Computed values

RPBE//rev-vdW-DF2 predicts that CH<sub>2</sub>C* → CHC* + H* on Rh(211) has an energy barrier for the surface reaction from the adsorbed initial state of 0.31 eV.

r²SCAN ΔSCF on r²SCAN+rVV10 geometries predicts that a Si atom (in C3H9Si; bonded to 3 C, and to O of the surface) of reacted SiMe3Cl (split into C3H9Si (on O) and Cl (on Mg)) on bare MgO(100) (coverage 0.71 per nm²) (remark: its lab check passed, but had no case like this; other products may be lower) has a BE(Si 2p3/2) relative to E<sub>vac</sub> of the surface prior to adsorption (single-line experimental calibration) of 105.55 eV.

ωB97M-V//r²SCAN+rVV10 predicts that the reaction O-H* + Ru(dmbd)(CO)3 → O-Ru(CO)3(dmbd·H)* (Ru(dmbd)(CO)3 = tricarbonyl(2,3-dimethylbutadiene)ruthenium) at a full inhibitor layer of acetic acid (bound by AcOH + OH* → C2H3O2* + H2O; 3.4 per nm²), less one molecule per cell, on a-SiO<sub>2</sub> with an OH site density of 4.1 sites/nm² (surface cell area 1.45 nm²) (remark: not checked against measurements; one patch of a glass that a learned potential made; the slab has a lower form) has a transition-state energy relative to the separated reactants of 0.69 eV, a reaction barrier from the adsorbed state of 1.47 eV and a ΔE<sub>rxn</sub> (separated reactants → adsorbed products) of -0.48 eV.

PBE0-D3(BJ)/SMD//B3LYP-D4 predicts that the reaction H<sub>3</sub>PO<sub>4</sub> + SiCl(OH)<sub>2</sub>(NHSiH<sub>3</sub>) → SiH<sub>3</sub>(NH<sub>2</sub>) + SiCl(OH)<sub>2</sub>(OP(O)(OH)<sub>2</sub>) in water (undissociated species, c = 1 mol/L, pure H2O as implicit solvent only) (remark: checked against only a few measurements) has a free energy of reaction ΔG<sub>r</sub> (T = 25 °C) of -18.3 kJ mol⁻¹.